DD-PBE0 on HSE06 geometries gives an oxygen divacancy in hexagonal lanthanum oxide (P-3m1) (charge -3, spin 3/2, on the O site with 4 La at a mean 2.39 Å and the O site with 4 La at a mean 2.39 Å, about C2h symmetry, nucleus: La with 7 O at 2.37 to 2.78 Å, 3.8 Å from the atom with the most spin, mean of 2 alike) (remark: hardly checked against measurements for such a metal; the ground state is unsure; the orbital term is left out, and may be large; the isotropic part lacks core polarization) an A_iso(¹³⁹La) of -29.5 MHz and a ¹³⁹La dipolar hyperfine term A_dip (A∥ = A_iso + 2A_dip) of -2.68 MHz.